DFT results

Q: What does PBEsol on r2SCAN+rVV10 geometries give for a parallel-plate capacitor of wurtzite-type Al₀.₆₇Sc₀.₃₃N(0001) with both Nb(111) plates grounded (thickness 8 cation layers, zigzag-chain ordering of the minority cation, bcc-Nb strained to the film's in-plane lattice, single domain, abrupt interfaces) (remark: not checked against measurements; the electrode is strained by up to 5.3%)?
A: The out-of-plane electric field in the film (negative if it opposes the polarization) is -1.3 MV/cm.